Simulation summary

[DFT-PBEsol] Ru4CoAu4 (I4/mmm): volume = 15 Å³/atom
[DFT-r2SCAN] PuCd3 (Pm-3m, #221) (remark: not the ground state): volume = 25 Å³/atom
[DFT-r2SCAN] V2MoFe (Fm-3m): volume = 13 Å³/atom
[DFT-PBEsol] Si3GeSn2 (P3m1, #156), (0001) biaxial strain, ε = -2%: volume = 24 Å³/atom